Task: estimate the AM05 result for ZrSiGe in Pm.
Answer: electronic DOS in a window of about ±0.4 eV centered on the Fermi energy 0.295 states/eV per atom

Q: What does r²SCAN give for tetragonal Mn2FeCoN4 in I-4?
A: The electronic DOS in a window of about ±0.4 eV centered on the Fermi energy is 0.711 states/eV per atom.

Q: What does HSEsol give for Sc3Ni8In in P3m1?
A: The electronic DOS in a window of about ±0.4 eV centered on the Fermi energy is 0.453 states/eV per atom.

Task: estimate the r²SCAN result for Sn substituting for Ge in Sc2Ge in P4/nmm (1 in 8).
Answer: electronic DOS in a window of about ±0.4 eV centered on the Fermi energy 0.706 states/eV per atom

Q: What does PBEsol give for a Cl dopant on a C site (Cl_C) in cubic Lu3TlC in Pm-3m (1 of 8 replaced)?
A: The electronic DOS in a window of about ±0.4 eV centered on the Fermi energy is 0.275 states/eV per atom.

Task: estimate the PBEsol result for tetragonal PbOsO3 in I41/amd.
Answer: electronic DOS in a window of about ±0.4 eV centered on the Fermi energy 0.553 states/eV per atom

Task: estimate the r²SCAN result for a neutral Si monovacancy (V_Si) (site 4 of 4) in rhombohedral Ge7Si4C3 in R3m (supercell size: 42 atoms).
Answer: electronic DOS in a window of about ±0.4 eV centered on the Fermi energy 0.144 states/eV per atom

Q: What does PBEsol+U give for corundum-type Ti2O3?
A: The electronic DOS in a window of about ±0.4 eV centered on the Fermi energy is 0.456 states/eV per atom.